Crystal	Case	Method	Remark	Change in transition-state energy from the clean surface, with both energies relative to the gas [eV]
AlCl3(ad) → AlCl2(ad) + Cl(ad) on Al/Ir-terminated IrAl(110) precovered with 3.9 × 10¹⁴ Al atoms/cm²	slab cell with a surface area of 1.02 nm²	optB88-vdW//rev-vdW-DF2	the same calculation in rev-vdW-DF2 missed its lab check on clean surfaces' barriers; the clean surface's value is doubtful	0.26
reaction Ru(C6H6)(tmm)* → Ru(CH2C(CH)CH2)(C6H6)* + H* on Ru(0001) precovered with 3.1 tmm per nm²	1.59 nm² cell, tmm: trimethylenemethane	r2SCAN+rVV10//rev-vdW-DF2	the same calculation in rev-vdW-DF2 missed its lab check on clean surfaces' barriers; it binds differently on the clean surface	2.95
H2O(ad) → OH(ad) + H(ad) on Cp/Ir(111) (Cp precoverage 1.9 × 10¹⁴ cm⁻²)	slab cell with a surface area of 1.61 nm²	rev-vdW-DF2	this method missed its lab check on clean surfaces' barriers; the layer has a lower arrangement that the search missed; counts from the reactant's rearranged layer; the top may be too high, as its layer is in a higher form than the reactant's; it binds differently on the clean surface; the clean surface's cell may differ in width	0.08
surface Al(CH3)2Cl splitting into Al(CH3)Cl and CH3, all adsorbed, on Al/Sc-terminated Al3Sc(111) precovered with 2.5 acac per nm²	2.03 nm² cell, acac: acetylacetonate	r2SCAN+rVV10//rev-vdW-DF2	the same calculation in rev-vdW-DF2 missed its lab check on clean surfaces' barriers; the barrier may be too high, as the path starts above the reactants' lowest state; it binds differently on the clean surface; the clean surface's cell may differ in width	1.08
reaction Ti(N(CH3)2)2Cl2* → Ti(N(CH3)2)2Cl* + Cl* on Al-terminated Al3Ti(110) precovered with 17.1 H per nm²	slab cell with a surface area of 1.4 nm²	r2SCAN+rVV10//rev-vdW-DF2	the same calculation in rev-vdW-DF2 missed its lab check on clean surfaces' barriers; the barrier may be far too high, as the path may not begin at the reactant's lowest pose; the layer rearranges into a higher form than its reference, and a lower one may exist; the search may have missed a lower arrangement of the layer; it binds differently on the clean surface	1.02
scission of SiH3CH3* into CH3* and SiH3* on Si-terminated TiSi2 (111) in the C54 structure, precovered with 8.8 silicon atoms per nm²	slab cell with a surface area of 1.36 nm²	rev-vdW-DF2	this method missed its lab check on clean surfaces' barriers; it binds differently on the clean surface	0.93
the reaction AlCl3* → AlCl2* + Cl* on Al/Rh-terminated RhAl(110) precovered with 11.9 F per nm²	1.01 nm² cell	optB88-vdW//rev-vdW-DF2	the same calculation in rev-vdW-DF2 missed its lab check on clean surfaces' barriers; the surface itself rearranges; counts from the reactant's rearranged layer; may include a further rebuilding of the surface; it binds differently on the clean surface	0.21
reaction Si2Cl6* → 2 SiCl3* on Si-terminated PtSi(011) (axes b < a < c) precovered with 15.8 Si per nm²	slab cell with a surface area of 1.58 nm²	rev-vdW-DF2	this method missed its lab check on clean surfaces' barriers; the search may have missed a lower arrangement of the layer; DFT didn't follow the whole path; the clean surface's value is doubtful; it binds differently on the clean surface	0.11
reaction Rh(CH2CHCHCH2)(Cp)* → Rh(CH2CHCCH2)(Cp)* + H* on Rh(211) precovered with 1.7 (Cp) per nm²	slab cell with a surface area of 1.78 nm²	RPBE//rev-vdW-DF2	the layer rearranges into a higher form than its reference, and a lower one may exist; the search may have missed a lower arrangement of the layer; it binds differently on the clean surface	1.61
the reaction MoO2Br2* → MoO2Br* + Br* on Mo(321) precovered with 7.2 CH3 per nm²	1.11 nm² cell	optB88-vdW//rev-vdW-DF2	the same calculation in rev-vdW-DF2 missed its lab check on clean surfaces' barriers; the layer rearranges into a higher form than its reference, and a lower one may exist; the search may have missed a lower arrangement of the layer; the clean surface's value is doubtful; further bonds break past the saddle	3.41
dissociation of adsorbed SiH2I2 into adsorbed SiH2I and I on the Cl-covered, Si-terminated NbSi2(10-12) surface (9.1 Cl nm⁻²)	slab cell with a surface area of 1.53 nm²	rev-vdW-DF2	this method missed its lab check on clean surfaces' barriers; the layer has a lower arrangement that the search missed; the surface itself rearranges; counts from the reactant's rearranged layer; the top may be too high, as its layer is in a higher form than the reactant's; the search may have missed a lower arrangement of the layer; may include a further rebuilding of the surface; it binds differently on the clean surface	3.88
Si2Cl6* dissociation to 2 SiCl3* on the Si-terminated (112) surface of tetragonal MoSi2 with 19.4 Mo adatoms per nm²	slab cell with a surface area of 1.24 nm²	r2SCAN+rVV10//rev-vdW-DF2	the same calculation in rev-vdW-DF2 missed its lab check on clean surfaces' barriers; the clean surface's value is doubtful; only an estimate, as no saddle converged; a reactant or product has no intact minimum; it binds differently on the clean surface	-1.61